DFT results

Q: What does r2SCAN+rVV10 give for a C atom (in C10H9Ru; bonded to 2 C and Ru, and to Ru of the surface) of reacted RuCp2 (split into C10H9Ru (on Al and Ru) and H (on Ru)) on pristine RuAl(110) (1.00 nm⁻² coverage) (remark: other products may be lower)?
A: The lower end of the C–C bond-length range is 1.44 Å, the longest C–C bond length is 1.46 Å, the carbon–ruthenium bond length is 2.35 Å, the length of the C-Ru bond to the substrate is 2.05 Å and the height z (z = 0 at the top heavy atom of the adsorbate-free surface) is 1.9 Å.

Task: estimate the r2SCAN+rVV10 result for a C atom (in a molecule with no bond to the surface; bonded to 4 C; one of 2 alike) of intact adsorbed 2,2,6,6-tetramethyl-3,5-heptanedione (enol) on silanol-terminated SiO2 (α-cristobalite, (101) face) with 4.9 single ≡Si–OH sites per nm² (0.61 nm⁻² coverage).
Answer: lower end of the C–C bond-length range 1.52 Å, longest C–C bond length 1.54 Å and height z (z = 0 at the top heavy atom of the adsorbate-free surface) 2.3 Å

Q: What does r2SCAN+rVV10 give for a C atom (in C11H13Hf; bonded to 2 C and Hf, and to 2 Mo of the surface) of reacted HfCp2Me2 (split into C11H13Hf (on Mo) and CH3 (on Mo)) on pristine molybdenum (110) substrate (0.89 nm⁻² coverage) (remark: other products may be lower)?
A: The lower end of the C–C bond-length range is 1.44 Å, the longest C–C bond length is 1.45 Å, the carbon–hafnium bond length is 2.50 Å, the shortest C(adsorbate)–Mo(surface) bond length is 2.29 Å, the longest adsorbate–surface C–Mo bond is 2.34 Å and the height z (z = 0 at the top heavy atom of the adsorbate-free surface) is 2.0 Å.